Calculated properties

Co2P2O7 (space group P2_1/c) | HSE06 | electronic part of the relative permittivity (εel): 3.07 | index of refraction: 1.75 | birefringence Δn: 0.030 | sub-bandgap reflectance: 0.075 | electronic part of the polarisability (αel): 11.5 Å³ per formula unit
Nb3SBr7 (space group P3m1) | HSE06 | electronic part of the relative permittivity (εel): 5.78 | index of refraction: 2.40 | birefringence Δn: 0.427 | sub-bandgap reflectance: 0.170 | electronic part of the polarisability (αel): 40.6 Å³ per formula unit
CuPdO2 (space group Pmna) | r²SCAN and HSE06 | electronic part of the relative permittivity (εel): 6.35 | lattice contribution to the permittivity ε_latt: 2.65 | index of refraction: 2.52 | birefringence Δn: 0.229 | sub-bandgap reflectance: 0.186 | electronic part of the polarisability (αel): 7.07 Å³ per formula unit
Sr3Cu2Sc2O5S2 (space group I4/mmm) | r2SCAN | electronic part of the relative permittivity (εel): 5.09 | lattice contribution to the permittivity ε_latt: 40.7 | index of refraction: 2.26 | birefringence Δn: 0.132 | sub-bandgap reflectance: 0.149 | electronic part of the polarisability (αel): 29.6 Å³ per formula unit
Cu3MoO3F3 (space group R3) | HSE06 | electronic part of the relative permittivity (εel): 6.16 | index of refraction: 2.48 | birefringence Δn: 0.668 | sub-bandgap reflectance: 0.181 | electronic part of the polarisability (αel): 18.0 Å³ per formula unit
Sr3BiAs (space group Pmmn) | r²SCAN and r²SCAN+rVV10 | electronic part of the relative permittivity (εel): 8.49 | index of refraction: 2.91 | birefringence Δn: 0.059 | sub-bandgap reflectance: 0.239 | electronic part of the polarisability (αel): 30.6 Å³ per formula unit | max. polar LO freq.: 184 cm^-1
GdMoO4 (space group I4_1/amd) | HSE06 | electronic part of the relative permittivity (εel): 3.99 | index of refraction: 2.00 | birefringence Δn: 0.176 | sub-bandgap reflectance: 0.111 | electronic part of the polarisability (αel): 10.6 Å³ per formula unit
BaCrSeO6 (space group C2) | r²SCAN and HSE06 | electronic part of the relative permittivity (εel): 3.86 | lattice contribution to the permittivity ε_latt: 8.73 | index of refraction: 1.96 | birefringence Δn: 0.315 | sub-bandgap reflectance: 0.106 | electronic part of the polarisability (αel): 14.4 Å³ per formula unit
Sn2ClF3 (space group P2_13) | r2SCAN | electronic part of the relative permittivity (εel): 3.76 | lattice contribution to the permittivity ε_latt: 28.7 | index of refraction: 1.94 | birefringence Δn: 0.000 | sub-bandgap reflectance: 0.102 | electronic part of the polarisability (αel): 13.7 Å³ per formula unit
CrSiSe3 (space group R-3) | r²SCAN+rVV10 and PBEsol+U | electronic part of the relative permittivity (εel): 10.4 | lattice contribution to the permittivity ε_latt: 1.48 | index of refraction: 3.23 | birefringence Δn: 0.895 | sub-bandgap reflectance: 0.278 | electronic part of the polarisability (αel): 19.9 Å³ per formula unit
NiTa2F12 (space group P-1) | HSE06 | electronic part of the relative permittivity (εel): 2.28 | index of refraction: 1.51 | birefringence Δn: 0.008 | sub-bandgap reflectance: 0.041 | electronic part of the polarisability (αel): 13.8 Å³ per formula unit
GaCrTeO6 (space group P4_2nm) | HSE06 | electronic part of the relative permittivity (εel): 4.24 | index of refraction: 2.06 | birefringence Δn: 0.131 | sub-bandgap reflectance: 0.120 | electronic part of the polarisability (αel): 11.6 Å³ per formula unit
Sr(OH)I (space group Pnma) | HSE06 | electronic part of the relative permittivity (εel): 3.32 | index of refraction: 1.82 | birefringence Δn: 0.060 | sub-bandgap reflectance: 0.085 | electronic part of the polarisability (αel): 9.31 Å³ per formula unit
Sc3SbO7 (space group C2221) | HSE06 | electronic part of the relative permittivity (εel): 4.07 | index of refraction: 2.02 | birefringence Δn: 0.017 | sub-bandgap reflectance: 0.114 | electronic part of the polarisability (αel): 15.3 Å³ per formula unit
Lu4Hf3O12 (space group P-1) | HSE06 | electronic part of the relative permittivity (εel): 3.91 | index of refraction: 1.98 | birefringence Δn: 0.041 | sub-bandgap reflectance: 0.108 | electronic part of the polarisability (αel): 28.2 Å³ per formula unit
MgCrTi(PO4)3 (space group R3c) | HSE06 | electronic part of the relative permittivity (εel): 3.13 | index of refraction: 1.77 | birefringence Δn: 0.005 | sub-bandgap reflectance: 0.077 | electronic part of the polarisability (αel): 21.2 Å³ per formula unit
RbBF4 (space group Pnma) | HSE06 | electronic part of the relative permittivity (εel): 1.81 | index of refraction: 1.34 | birefringence Δn: 0.003 | sub-bandgap reflectance: 0.022 | electronic part of the polarisability (αel): 4.59 Å³ per formula unit; vs experimental value: refractive index = 1.333 (at 589 nm)
Y2Au5F21 (space group P2/c) | r2SCAN (remark: has imaginary modes) | electronic part of the relative permittivity (εel): 2.66 | lattice contribution to the permittivity ε_latt: 3.04 | index of refraction: 1.63 | birefringence Δn: 0.077 | sub-bandgap reflectance: 0.057 | electronic part of the polarisability (αel): 36.1 Å³ per formula unit
orthorhombic FeAlO3 | r²SCAN+U and HSE06 | electronic part of the relative permittivity (εel): 4.26 | lattice contribution to the permittivity ε_latt: 10.1 | index of refraction: 2.06 | birefringence Δn: 0.064 | sub-bandgap reflectance: 0.121 | electronic part of the polarisability (αel): 6.15 Å³ per formula unit
KZr2(AsO4)3 (space group R-3c) | r2SCAN | electronic part of the relative permittivity (εel): 2.99 | lattice contribution to the permittivity ε_latt: 7.31 | index of refraction: 1.73 | birefringence Δn: 0.010 | sub-bandgap reflectance: 0.072 | electronic part of the polarisability (αel): 28.1 Å³ per formula unit
Sr3Si2As4 (space group C2/c) | r²SCAN and r²SCAN+rVV10 | electronic part of the relative permittivity (εel): 8.43 | lattice contribution to the permittivity ε_latt: 5.94 | index of refraction: 2.90 | birefringence Δn: 0.153 | sub-bandgap reflectance: 0.238 | electronic part of the polarisability (αel): 40.9 Å³ per formula unit
SrCa3Sn4O12 (space group Pm) | r2SCAN | electronic part of the relative permittivity (εel): 3.95 | lattice contribution to the permittivity ε_latt: 12.2 | index of refraction: 1.99 | birefringence Δn: 0.009 | sub-bandgap reflectance: 0.109 | electronic part of the polarisability (αel): 29.9 Å³ per formula unit
Ba2PdF6 (space group Cmce) | HSE06 | electronic part of the relative permittivity (εel): 2.36 | index of refraction: 1.54 | birefringence Δn: 0.025 | sub-bandgap reflectance: 0.045 | electronic part of the polarisability (αel): 12.2 Å³ per formula unit
Ca(PF6)2 (space group P-4m2) | r²SCAN and r²SCAN+rVV10 (remark: has imaginary modes) | electronic part of the relative permittivity (εel): 1.86 | index of refraction: 1.36 | birefringence Δn: 0.004 | sub-bandgap reflectance: 0.024 | electronic part of the polarisability (αel): 10.1 Å³ per formula unit | max. polar LO freq.: 978 cm^-1
K2U2O7 (space group P21/c) | HSE06 | electronic part of the relative permittivity (εel): 3.40 | index of refraction: 1.84 | birefringence Δn: 0.188 | sub-bandgap reflectance: 0.088 | electronic part of the polarisability (αel): 19.5 Å³ per formula unit
BaTi3(BO3)4 (space group C2) | HSE06 | electronic part of the relative permittivity (εel): 3.86 | index of refraction: 1.96 | birefringence Δn: 0.090 | sub-bandgap reflectance: 0.106 | electronic part of the polarisability (αel): 25.3 Å³ per formula unit
SrYO(BO3) (space group Pnma) | HSE06 | electronic part of the relative permittivity (εel): 3.01 | index of refraction: 1.74 | birefringence Δn: 0.045 | sub-bandgap reflectance: 0.072 | electronic part of the polarisability (αel): 9.18 Å³ per formula unit
Sr(AsF6)2 (space group I-42d) | r2SCAN | electronic part of the relative permittivity (εel): 1.76 | index of refraction: 1.33 | birefringence Δn: 0.017 | sub-bandgap reflectance: 0.020 | electronic part of the polarisability (αel): 12.6 Å³ per formula unit | max. polar LO freq.: 765 cm^-1
LiAlMo2O8 (space group P-1) | r2SCAN | electronic part of the relative permittivity (εel): 3.44 | lattice contribution to the permittivity ε_latt: 5.51 | index of refraction: 1.85 | birefringence Δn: 0.041 | sub-bandgap reflectance: 0.089 | electronic part of the polarisability (αel): 16.0 Å³ per formula unit
Ag5(AsO4)Se (space group P4/nmm) | HSE06 | electronic part of the relative permittivity (εel): 5.67 | index of refraction: 2.38 | birefringence Δn: 0.138 | sub-bandgap reflectance: 0.167 | electronic part of the polarisability (αel): 26.1 Å³ per formula unit
Ba2CdReO6 (space group Fm-3m) | PBEsol+U (remark: has imaginary modes) | electronic part of the relative permittivity (εel): 9.98 | index of refraction: 3.16 | birefringence Δn: 0.000 | sub-bandgap reflectance: 0.269 | electronic part of the polarisability (αel): 25.5 Å³ per formula unit | max. polar LO freq.: 669 cm^-1
BaCaGa4O8 (space group Imm2) | HSE06 | electronic part of the relative permittivity (εel): 3.16 | index of refraction: 1.78 | birefringence Δn: 0.039 | sub-bandgap reflectance: 0.079 | electronic part of the polarisability (αel): 19.5 Å³ per formula unit